r2SCAN molecular dynamics gives the recoil ejection of H from the surface of pristine Si(100) in the p(2×2) buckled-dimer reconstruction after an uptake of 0.8 HCl nm⁻² (kick along the outward normal to the H atom, which has 1 H-Si bond to the surface and lies 0.49 Å below the highest atom, 1.18 nm² cell at 0 K, one trajectory after a recoil of 3.683 eV) a force pulling the H back (at 2.14 fs) of 2.93 eV/Å, a force pulling the H back (at 4.97 fs) of 2.40 eV/Å, a force pulling the H back (at 9.22 fs) of 0.78 eV/Å and a force pulling the H back (at 15.28 fs) of 0.31 eV/Å.